Calculated properties

Formula	Symmetry	Case	Theory	Cleavage energy Ecl [J/m²]
P-gold(I) bromide	-	nanosheet, 2-layer	r2SCAN+D3(BJ)	0.28
ordered In₀.₇₅Ga₀.₂₅Se	#8	nanosheet, layer number N = 1	SevenNet-0+D3(BJ) (machine-learned potential)	0.29
As2O3	Fdd2	sheet, 1 layer	PBE+D2	0.20
NbBiCl	P3m1	sheet, 1 layer	PBE+D3(BJ)	0.47
ordered GeS₀.₅Se₀.₅	#26	nanosheet, 2-layer	DFT (LDA)	0.52
ScSbSe₂Te	#160	nanosheet, layer number N = 1	PET-OMat-S+D3(BJ) (machine-learned potential)	0.49
Ti₂N₂ClBr	#160	nanosheet, layer number N = 1	PBE+D3(BJ)	0.34
Hf₂Sn₂Se₃S₅	#8	nanosheet, layer number N = 1	MACE-MPA-0+D3(BJ) (machine-learned potential)	0.43
MoSe2	P21/m	sheet, 1 layer	r2SCAN+D3(BJ)	0.41
NaTiWO₄	#156	nanosheet, layer number N = 1	PBE+D3(BJ)	0.67
AlPN2	C2/m	sheet, 1 layer	rev-vdW-DF2	0.27
InGaSSe	#160	nanosheet, 3-layer	PBE+D3	0.30
SbAsP2	P1	sheet, 3 layers	PBE+D3(BJ)	0.72
ordered In₀.₅Ga₀.₅S	#164	nanosheet, 2-layer	PBE+D3(BJ)	0.29
WSTe	Pm	sheet, 2 layers	PBE+D3(BJ)	0.58
WMo3O12	Amm2	sheet, 1 layer	rev-vdW-DF2	0.27